Formula, Symmetry, Case, Functional, Result, observed
ScNi2Al2Si, Cmmm, -, "a learned potential, on a structure that the potential relaxed and DFT didn't", "MLIP-relaxed volume (no DFT relaxation) 14.43 Å^3/atom; ΔE_f with both energy and relaxation from an ML potential instead of DFT -0.643 eV/atom; machine-learned force field energy above the hull of competing phases (MLFF-optimised geometry, not optimised by DFT) 94 meV/atom", -
triclinic Ag2Cu2O2(SeO3), P-1, -, r²SCAN+rVV10, computed direct gap E_g^dir 0.29 eV, -
monoclinic Pt2Se, Pm, -, r²SCAN+rVV10, atomic volume 18.2 Å^3/atom, -
triclinic CuFe2GeC2O4F12, P-1, -, hybrid DFT (HSE06), computed energy gap 4.39 eV, -
BiRuF7, P-1, -, r²SCAN+rVV10, net magnetic moment μ 0.00 μB/atom, -
(001) tetragonal LaScCo2C2 surface, P-4m2, spin-paired calculation, DFT (PBEsol), work function Φ 1.97 eV, -
orthorhombic Nb2Mn4Si5, Ibam, -, DFT (PBEsol), net magnetic moment μ 0.00 μB/atom, -
tetragonal AgMg2(PO4)2, I4cm, -, DFT (r2SCAN), modulus of rigidity (G) 29 GPa; tensile modulus 77 GPa, -
delafossite CuFeO2, R-3m, -, r²SCAN+U+rVV10, formation energy -1.27 eV/atom, formation enthalpy -512.9 kJ/mol (298 K)
monoclinic ZnGeSiO5, C2/c, -, r²SCAN+rVV10, atomic volume 10.6 Å^3/atom, -
hexagonal PdZn11, P63/mmc, -, DFT (r2SCAN), volumetric mass density 8.17 g/cm³; E_hull (compound itself excluded from the hull) 0 meV/atom; crystal binding energy relative to isolated atoms 1.82 eV/atom; N(E_F) 0.17 per eV per atom, -
monoclinic WSbO5, C2/c, -, r²SCAN+rVV10, computed energy gap 1.71 eV, -
rhombohedral Cs4(CN)I3, R3m, -, DFT (r2SCAN), bulk modulus K 10 GPa, -
hexagonal CoAlO3, P63/mmc, -, DFT (r2SCAN), formation energy -2.22 eV/atom, -
(11-20) trigonal Fe2Pd3CuAl6 surface, P-3m1, -, DFT (r2SCAN), work function Φ 4.77 eV, -
orthorhombic MgCd2FeSn2O8, P2221, -, r²SCAN+U, volumetric mass density 6.19 g/cm³; E_hull (compound itself excluded from the hull) -6 meV/atom, -
tetragonal Fe4Co4C, I4/mmm, -, DFT (r2SCAN), bulk modulus K 176 GPa, -
U2IrZn3, Cmcm, -, DFT (r2SCAN), volumetric mass density 12.40 g/cm³; E_hull (compound itself excluded from the hull) 117 meV/atom; crystal binding energy relative to isolated atoms 3.99 eV/atom; N(E_F) 0.86 per eV per atom, -
Mn2CrS3, C2/c, -, hybrid DFT (HSE06), computed direct gap E_g^dir 2.19 eV; volumetric mass density 4.10 g/cm³, -
triclinic BiCu3O4, P1, -, r²SCAN+rVV10, formation energy -0.84 eV/atom, -
(10-10) hexagonal Zn2AuInO4 surface, P-6m2, -, DFT (r2SCAN), surface energy 0.99 J/m^2, -
tetragonal Na4WSe4S, P4/nmm, -, DFT (r2SCAN), computed direct gap E_g^dir 0.21 eV, -
cubic Ti6MnSb, Pm-3, -, DFT (PBEsol), atomic volume 16.1 Å^3/atom, -
orthorhombic Ca3N2, Pnma, -, DD-RSH-CAM, computed energy by which the lowest direct gap exceeds the band gap with the DD-RSH-CAM functional 0.00 eV, -